Task: estimate the PW91 result for a (010)-oriented surface of Cd3SSeTe (#44) (6.6 Å film).
Answer: electron affinity 4.16 eV

Task: estimate the DFT (PBEsol) result for a slab model of the (010) surface of V2O5 (about 12 Å thick).
Answer: electron affinity 5.44 eV

Task: estimate the hybrid DFT (HSE06) result for a neutral S vacancy in a sheet of MoS2 (36-atom cell).
Answer: electron affinity 4.60 eV

Q: What does hybrid DFT (HSE06) give for the (10-10) surface of hexagonal Li3P (P63/mmc) (10.9 Å film)?
A: The electron affinity is 3.23 eV.